We ran r2SCAN on the point defect $\mathrm{Li_{Ag}}$ in tetragonal Ag1 Cu6 [I4/mmm, no. 139] (1 out of 5) and found that its ΔE$_{sub}$ is -0.81 eV.

We ran WC on the (110) surface plane of cubic Cr2 Mn1 V1 [F-43m, no. 216] (10.0 Å thin film) (remark: doubtful: the run may have ended in a false, metastable or unconverged electronic or spin state) and found that its net magnetic moment μ is 0.62 μ_B/atom.